At the DFT-HSE06 level, trigonal TiSiC2 [#156] (at 3 GPa) shows a volume strain εV of -1.433 %.
According to DFT-r2SCAN, rhombohedral Na2LaTlI6 (sodium lanthanum thallium iodide) [#146] (at 2 GPa) has a volume strain εV of -10.57 %.
According to DFT-r2SCAN, rhombohedral TaBiBa2O6 (at 20 GPa) has a volume strain εV of -10.90 %.
At the DFT-HSE06 level, tetragonal Sc2GaAlN4 (scandium gallium aluminum nitride) [#123] (at 7.5 GPa) shows a volume strain εV of -3.054 %.
According to r2SCAN+D3(BJ), trigonal ZrSnPt3Se10 (zirconium tin platinum selenide) [#156] (at 3 GPa) has a volume strain εV of -6.636 %.
According to DFT-r2SCAN, rhombohedral GaBAs2 [#160] (at 5 GPa) has a volume strain εV of -4.728 %.
According to rev-vdW-DF2, rhombohedral GaAlO3 (gallium aluminum oxide) [#160] (at 1 GPa) has a volume strain εV of -4.091 %.
At the DFT-HSE06 level, Ba2TlSbO6 [I4/m] (at 4 GPa) shows a volume strain εV of -2.725 %.
At the DFT-r2SCAN level, rhombohedral CaGeTe2 [#166] (at 4 GPa) shows a volume strain εV of -7.338 %.
At the DFT-r2SCAN level, InHf2C MAX phase [#194] (at 4 GPa) shows a volume strain εV of -2.682 %.
At the DFT-r2SCAN level, Al4N3P [P3m1] (at 12 GPa) shows a volume strain εV of -6.456 %.
According to DFT-r2SCAN, Ga2Sc2AlN5 [R3m] (at 12 GPa) has a volume strain εV of -4.579 %.
According to DFT-r2SCAN, trigonal SnGeSi4 [#156] (at 2 GPa) has a volume strain εV of -2.366 %.
According to DFT-r2SCAN, rhombohedral TaV2MoO6 (tantalum vanadium molybdenum oxide) [#146] (at 2.5 GPa) (remark: doubtful) has a volume strain εV of -1.302 %.
At the DFT-r2SCAN level, hexagonal GaP (at 0.5 GPa) shows a volume strain εV of -0.563 %.
At the DFT-r2SCAN level, tetragonal ZrAgGa2 intermetallic [#123] (at 6 GPa) shows a volume strain εV of -4.644 %.
According to DFT-r2SCAN, Sc2S3 [R-3] (at 1 GPa) has a volume strain εV of -1.452 %.
According to r2SCAN+rVV10, rhombohedral WTe3Se8 [#166] (at 4 GPa) has a volume strain εV of -9.324 %.
According to DFT-r2SCAN, trigonal GeSi2 [#164] (at 0.5 GPa) has a volume strain εV of -0.553 %.
According to DFT-PBEsol, RbYS2 [R-3m] (at 2 GPa) has a volume strain εV of -3.846 %.
According to DFT-r2SCAN, rhombohedral Al4P3As [#160] (at 8 GPa) has a volume strain εV of -7.527 %.
According to r2SCAN+rVV10, GaSb3STe5 [R3m] (at 4 GPa) has a volume strain εV of -8.486 %.
According to DFT-PBEsol, tetragonal Y2O2Te [#139] (at 2.5 GPa) has a volume strain εV of -2.725 %.
According to DFT-r2SCAN, tetragonal AlBN2 [#115] (at 2.5 GPa) has a volume strain εV of -0.879 %.